hexagonal TiSiC$_{2}$ [P6$_{3}$mc, hexagonal], neutral native carbon interstitial (C$_{i}$), 32-atom supercell, referenced to the pure elements by PBEsol (remark: doubtful: it includes the strain energy of another functional's geometry) -> formation enthalpy 1.5 eV
monoclinic HfZr$_{2}$TiSi$_{8}$ [Cm, monoclinic], neutral antisite titanium on the silicon sublattice (Ti$_{Si}$) (site 3 of 6), 24-atom supercell, referenced to the pure elements by PET-OMAD-S (machine-learned potential) -> formation enthalpy 1.1 eV